1. vanadium disilicide (P6222), V randomly substituted for Si, 9% of Si sites, equivalent to 5.8 per 100 total lattice sites: DFT (PBEsol) g(EF), electronic density of states per atom at the Fermi level 0.55 states/(eV atom)
2. Si(100)-(2×1)-H phase with all dimers doubly occupied as H–Si–Si–H, band of the C-C stretch of CH3 bonded to C (mixed with the wag of CH2 bonded to C and Si; one mode per cell) at the reacting site after the step Si-H* + Si(nPr)Cl3 → Si-Si(nPr)Cl2* + HCl, cell area 1.2 nm²: DFT (PBEsol) (remark: the product may have lower forms) mean bond length ⟨r⟩ of the stretching bonds 1.521 Å
3. amorphous InGaZnO_x (In/Ga/Zn molar ratio 1/3/2), Ga atom (neighbours O at 1.82, 1.83 and 1.83 Å; H at 1.69 Å; nearest metal Zn at 2.98 Å; 1.69 Å from the defect) at an O vacancy holding two H (charge +2; as one H on metal and a hydroxyl; the missing O was bonded to 2 In, 1 Ga and 1 Zn; nearest metals Ga at 1.7 Å, In at 2.2 Å, Zn at 2.6 Å, In at 2.7 Å and Ga at 3.7 Å): r²SCAN ΔSCF (remark: not checked against measurements; a learned potential made the glass; without the cell's charged background, about 0.2 eV higher per unit of positive charge) ΔEB(Ga 2p) with respect to the pristine-film Ga average -0.08 eV
4. gas-phase dissociation FeMe⁺ → Fe + CH3⁺: ωB97M-V//ωB97X-D3(BJ) (remark: not checked against measurements) energy change on dissociation at 0 K 4.43 eV
5. a-SiO2 with 4.1 F/nm², inhibitor layer of aniline (bound by aniline + F* → C6H6N* + HF), 1.45 nm² supercell: HSE06-D3(BJ)//r²SCAN+rVV10 (remark: r2SCAN+rVV10 missed its lab check on layers' densities and losses; one patch of a glass that a learned potential made; the full layer is unfavourable at 200 °C and 100 Pa; the slab has a lower form; this layer may not form) incremental reaction energy per molecule from 2.8 to 3.4 molecules per nm² 0.32 eV, incremental reaction energy per molecule from 3.4 to 4.1 molecules per nm² 1.02 eV
6. a single Si adatom on Al(111): r²SCAN+rVV10 shortest distance to an Al atom at the most stable adsorption site 2.45 Å, perpendicular height over the clean surface's highest atom, in the most favorable site 1.76 Å, absolute Hirshfeld spin moment of the adatom at its most stable site 0.00 Bohr magnetons, energy of the hcp hollow relative to the fcc hollow -0.010 eV
7. Al2O3 on (0001)-oriented GaN, Al atom (bonded to 5 O at 1.82 to 1.93 Å; 2.3 Å from the defect's centre; 4.2 Å into the amorphous Al2O3 from the interface at the N face (000-1) of GaN) at interstitial H (charge +1; 3.5 Å into the amorphous Al2O3 from the interface at the N face (000-1) of GaN) in a stack: HSE06 ΔSCF (remark: atoms' shifts narrowly missed their lab check; one small model of the interface; the glass has partly ordered; includes a wider rearrangement of the stack; the frozen core made Al's shifts 12% off in test molecules) aluminum 2p binding energy minus its average over the interior of the amorphous Al2O3 lacking the defect 0.78 eV
8. amorphous InGaZnO_x (In/Ga/Zn molar ratio 4/1/1), 13 O atoms (those within 4 Å of the defect) at an O vacancy holding one H (charge -1; as H on metal; the missing O was bonded to 2 In and 2 Ga; nearest metals Ga at 1.8 Å, Ga at 2.2 Å, In at 2.3 Å, In at 2.3 Å and Ga at 3.4 Å): r2SCAN meta-GGA (remark: not checked against measurements; a learned potential made the glass; the structure isn't a minimum in HSE06; it may ionize in a larger cell; metals trap two of the electrons, and in HSE06 such forms are almost never as stable as charge +1; without the cell's charged background, about 0.2 eV higher per unit of positive charge) mean initial-state ΔEB(O 1s) relative to the same atoms with no defect -0.06 eV
9. bare Rh(111), surface Rh atom (bonded to 9 Rh, and to 2 C and Ru of the adsorbate; 0.3 Å above the adsorbate-free surface's top heavy atom) beside intact adsorbed Ru(EtCp)2, coverage 1.01 per nm²: r²SCAN+rVV10 (remark: partly dissociated, with a bond stretched by over 18%) shortest Rh–Rh bond 2.65 Å, max. Rh-Rh bond distance 2.94 Å, smallest r(Rh–C) to the adsorbed species 2.20 Å, largest Rh(surface)–C(adsorbate) bond distance 2.24 Å, surface–adsorbate Rh–Ru bond length 2.98 Å
10. SiClCH2CHCH2 on Si-terminated RhSi(011) (MnP prototype, axes b < a < c): r²SCAN+rVV10//rev-vdW-DF2 (remark: the same calculation in rev-vdW-DF2 missed its lab check) ΔE_form (ref. CH4(g), SiH4(g), HCl(g), H2(g)) 0.49 eV
11. BaIn (Cmcm), r2SCAN structure, axes c < a < b: r²SCAN + Boltzmann transport with a constant mean free path (remark: not checked against measurements) orbital contribution to the transverse MR ratio (3-axis avg., B·λ = 100 T·nm) 3.4 %, orbital contribution to the transverse MR ratio (3-axis avg., B·λ = 1000 T·nm) 100 %, longitudinal orbital MR (three-axis average, field × mean free path = 100 T nm) 1.4 %, longitudinal orbital MR (three-axis average, field × mean free path = 1000 T nm) 19 %
12. gas-phase dissociative electron attachment e⁻ + Hf(NMe2)3(OMe) → Hf(NMe2)3⁻ + OCH3: r²SCAN-D4//ωB97X-D3(BJ) (remark: not checked against measurements) 0 K thermochemical threshold energy 4.95 eV
13. wurtzite AlN co-doped with Li (4.17% of cation sites) and Ti (8.33% of cation sites), fully relaxed, single Al42Ti4Li2N48 SQS: DFT-LDA κ⊥ (static, perpendicular to c, fixed strain) 8.93, ε33^S (static) 11.04
14. clean (0001) facet of Ru, reaction Ru(tmm)(CO)3 → Ru(tmm)(CO)2* + CO* (Ru(tmm)(CO)3 = tricarbonyl(trimethylenemethane)ruthenium), 1.01 nm² supercell: optB88-vdW//r²SCAN+rVV10 (remark: r2SCAN+rVV10 missed its lab check on barriers; an unconfirmed saddle) transition-state energy relative to the separated reactants -3.15 eV
15. the gas-phase reaction W(NMe2)6 → WH(NMe2)5 + MeN=CH2: ωB97M(2)//PBE0-D3(BJ) (remark: not checked against measurements) one-step enthalpic barrier at 298 K 264.1 kJ/mol
16. nickel monosilicide (Pnma), Al solute, rich limits from the elemental reference phases or the onset of spontaneous vacancy formation, neglecting secondary compound phases: PBEsol on r²SCAN geometries (remark: the same calculation in r2SCAN missed its lab check; this route is in doubt) Q (V_Si mechanism, equilibrium, Ni-rich, from the most stable site) 2.39 eV, equilibrium activation energy Q for diffusion via Si vacancies in the Si-rich limit, measured from its lowest-energy site 3.57 eV
17. polar orthorhombic (Pca21) ZrO2 with La on 6.25% of the cation sites and compensating vacancies on 1.56% of the O sites, (001) film at -2% biaxial strain, one quasi-random Zr30La2O63 cell: DFT-LDA (remark: not checked against measurements) a lattice parameter 5.134 Å, b-axis lattice constant 4.941 Å, c 5.153 Å
18. aqueous equilibrium [CeCl(H2O)7]²⁺ + Cl⁻ ⇌ [CeCl2(H2O)7]⁺: ωB97M-V/C-PCM//B3LYP-D4 with no outer waters (remark: the same calculation in ωB97M-V/SMD missed its lab check) log₁₀ K_bind (25 °C) 6.6
19. Si_3≡C• defect near the interface of SiO2 on the polar faces of 4H-SiC, 0.8 Å into the 4H-SiC from interface 2, the C face, (000-1), of 4H-SiC against SiO2, total charge +1, reaction: C-H + H in a bond of the channel → bare C + H2: HSE06 + transition-state theory with a kT/h prefactor (remark: one path at one site in one model; an end point may not be fully relaxed; more than one step, with one saddle converged; this method missed its lab check) log10(k_reverse [s⁻¹]) at 125 °C, incl. ZPE 7.1, log10(k_reverse [s⁻¹]) at 400 °C, incl. ZPE 9.7
20. gaseous ZnEt(iPr), name: ethyl(isopropyl)zinc: binary-encounter-Bethe (BEB) theory on Hartree-Fock orbitals with an ωB97M-V threshold (remark: not checked against measurements) peak total electron-impact ionisation cross-section 16.8 Å², electron energy at the ionization cross section maximum 75 eV
21. amorphous Al2O3 with 7.2 OH/nm², reaction O-H* + GaMe3 → O-GaMe2* + CH4 (GaMe3 = trimethylgallium) at a full inhibitor layer of aniline (bound by aniline + OH* → C6H6N* + H2O; 4.5 per nm²), less one molecule per cell,, 1.11 nm² surface unit cell, gas-phase pressure of 10 Pa: transition-state theory on optB88-vdW//r²SCAN+rVV10 (remark: not checked against measurements; one patch of a glass that a learned potential made; the slab has a lower form; with estimated vibrations) EA (Arrhenius) for volatile product desorption at 250 °C 0.13 eV, log10 of the desorption rate constant of the gaseous product in s⁻¹ at 250 °C 11.2
22. wurtzite GaN co-doped with Mg (4.17% of cation sites) and Zr (4.17% of cation sites), stress-free, single Ga44Mg2Zr2N48 special quasirandom structure, lowest-barrier path found without constraints for polarization reversal in 48 formula units: r²SCAN+rVV10 cell volume per cation at the saddle point 23.62 Å^3, saddle-point c/a ratio 1.639, calculated bandgap energy (at the transition state) 2.15 eV
23. interstitial O near the interface of amorphous HfO2 on amorphous InGaZn4O7, 4.3 Å into the amorphous HfO2 from interface 1, bonded to 2 Hf + 1 O at charge +2, bonded to 3 Hf at charge -2: HSE06 hybrid DFT (remark: one site in one model; shallow levels aren't counted) preferred charge state for a Fermi level at the valence band top of amorphous InGaZn4O7 2 e, thermodynamically stable charge state for EF at the a-InGaZn4O7 CBM -2 e
24. gas-phase reaction Al(CH2CHCH2)Cl2 → Al(CH2CHCH)Cl + HCl: rev-vdW-DF2//PBE0-D3(BJ) (remark: not checked against measurements) ΔrH(298 K) 231.0 kJ/mol
25. hafnium nitride (Fm-3m), zinc diffusing by the vacancy mechanism, at a N lattice site with a paired N vacancy, rich limits bounded by the pure elements or by spontaneously forming vacancies, no competing compounds included: r2SCAN meta-GGA (remark: this method missed its lab check; diffusion in real samples may be far faster) diffusion activation energy at the equilibrium vacancy concentration under Hf-rich conditions 3.25 eV, diffusion activation energy at the equilibrium vacancy concentration under N-rich conditions 4.13 eV
26. amorphous InGaZnO_x (In/Ga/Zn molar ratio 1/3/6), O atom (neighbours Zn at 1.89 Å (which has 4 O), In at 2.03 Å (4 O), In at 2.06 Å (6 O); 3.86 Å from the defect) at an O vacancy (charge +1; the missing O was bonded to 1 In, 1 Ga and 1 Zn; nearest metals In at 2.1 Å, Ga at 2.2 Å, Zn at 2.4 Å, Zn at 3.2 Å and Ga at 3.2 Å): LAK on r²SCAN geometries (remark: not checked against measurements; a learned potential made the glass; it may ionize in a larger cell; this form is never the stable one in HSE06) ¹⁷O a_iso -34.1 MHz, principal ¹⁷O HFCC (smallest in magnitude) -26.8 MHz, ¹⁷O HFC tensor principal value of intermediate magnitude -26.8 MHz, ¹⁷O HFC tensor principal value of greatest magnitude -48.7 MHz
27. InGaZnO4 (P2/m), Ga on Zn's site next to Zn on Ga's site, Ga and Zn ordered in rows, charge 0: r2SCAN meta-GGA QTAIM charge of a single O atom 4.3 Å away from the defect centre -1.31 e, QTAIM charge of a single Zn atom 4.3 Å away from the defect centre 1.32 e
28. HF-assisted hydrolysis of the Si–H bond of the silicon cluster model SiH(SiH3)2-H in aqueous solution, 3 additional explicit H₂O, etchant at 1 mol L⁻¹, associative reaction path: DLPNO-CCSD(T)/CBS//B3LYP-D4 plus ωB97M-V/SMD solvation (remark: this method missed its lab check) G_rel of the reactant complex (RC) at 25 °C, with the infinitely separated reactants set to zero 34.7 kJ/mol, Gibbs free energy of the first transition state (Si-O bond formation and H transfer) relative to the separated reactants at 25 °C 149.9 kJ/mol, Gibbs free energy change for forming the intermediate adduct from the separated reactants at 25 °C 141.5 kJ/mol, Gibbs free energy change from the separated reactants to the product complex at 25 °C -12.8 kJ/mol
29. amorphous InZnO_x (In/Zn = 1/2), Zn atom (neighbours O at 1.95, 1.99 and 2.18 Å; H at 1.55 Å; nearest metal Zn at 2.73 Å; 1.55 Å from the defect) at interstitial H (charge -1; as H on metal; nearest metals Zn at 1.5 Å, In at 2.2 Å, Zn at 2.5 Å, In at 2.6 Å and Zn at 2.8 Å): LAK ΔSCF on r²SCAN geometries (remark: not checked against measurements; a learned potential made the glass; usually not the lowest form at this charge; includes a lasting rearrangement of the glass; without the cell's charged background, about 0.2 eV higher per unit of positive charge) ΔEB(Zn 2p) with respect to the pristine-film Zn average 0.27 eV
30. OH⁻-induced splitting of GaCl2(H2O)-AsH2 (GaAs model cluster) at its Ga–As bond under aqueous conditions, 3 further explicit waters, etchant at 1 mol/L, an alternative to the lowest path found, hydrolysis: r²SCAN-D4/SMD//B3LYP-D4 (remark: this method missed its lab check; the metal has fewer neighbors than in many solids, so may react far more easily than its film; the metal may hold too few waters; ωB97M-V's barriers on metals are below measured ones) ΔG‡(25 °C, largest rise from reactants or any earlier minimum) 123.5 kJ/mol
31. m-HfO2 (110) slab in vacuum (P21/c, 8 cation layers), O → 2 Cl substitution, 1 per 38 Å² on each side: r²SCAN+rVV10 (remark: not checked against measurements) mean QTAIM charge of the cations in cation plane 1 from the surface (top and bottom averaged) 2.58 e, mean QTAIM charge of the cations in cation plane 2 from the surface (top and bottom averaged) 2.64 e, mean QTAIM charge of the cations in cation plane 3 from the surface (top and bottom averaged) 2.65 e, mean QTAIM charge of the cations in cation plane 4 from the surface (top and bottom averaged) 2.65 e
32. β-phase ZrF4(-111), ligand transfer F* + SiHCl(CH3)2 → Cl* + SiHF(CH3)2, which hands Cl to a top Zr atom (originally bonded to 6 F), 1.80 nm² surface cell: r²SCAN+rVV10 ZPVE correction to the activation barrier from the adsorbed state 0.00 eV, ZPE correction to ETS (referenced to separated reactants) 0.03 eV, zero-point energy change upon adsorption prior to reaction 0.03 eV, zero-point energy correction to the reaction energy, from separated reactants to separated products 0.00 eV